Calculated properties

HSE06 ΔSCF on r2SCAN geometries gives the strontium-lanthanum pair (SrHf–LaZr) in HZO [No. 7] (polar orthorhombic phase, Hf and Zr in alternate (001) planes, charge -1, atom: Zr with 8 O at 1.99 to 2.56 Å, 3.8 Å from the defect) (remark: such values missed their lab check, which had only other elements) a binding-energy shift of the Zr 3d photoemission peak from its position in the defect-free material of -0.34 eV. r2SCAN ΔSCF gives the zirconium-fluorine pair (ZrHf–FO) in monoclinic hafnium dioxide (charge -1, on the O site with 3 Hf at 2.04 to 2.14 Å, atom: Zr with 6 O at 2.10 to 2.30 Å and 1 F at 2.26 Å, part of the defect) (remark: such values missed their lab check, which had only other elements) a Zr 3d core-level shift with respect to Zr_Hf in the 0 charge state of -2.42 eV, an initial-state contribution to the Zr 3d core-level shift relative to substitutional Zr on the Hf site in charge state 0 of -1.31 eV and a final-state component of the Zr 3d CLS (vs. Zr_Hf with q = 0) of -1.11 eV.